DFT results

* NiPdPtGa (Pmmm): DFT (r2SCAN) shortest Ni–Pd bond length 2.64 Å, shortest Pt–Ga bond length 2.64 Å
* Co3Zn2Ge (C2/m): DFT (r2SCAN) shortest Co–Ge bond length 2.44 Å, shortest Co–Zn bond length 2.44 Å
* KGa(CO3)2 (R-3): DFT (r2SCAN) shortest C–O bond length 1.28 Å, shortest Ga–O bond length 1.97 Å, shortest K–O bond length 2.70 Å
* TiNb14Ir (Cmmm): DFT (r2SCAN) shortest Nb–Ir bond length 2.79 Å, Nb–Nb nearest-neighbor distance 2.80 Å, shortest Ti–Nb bond length 2.81 Å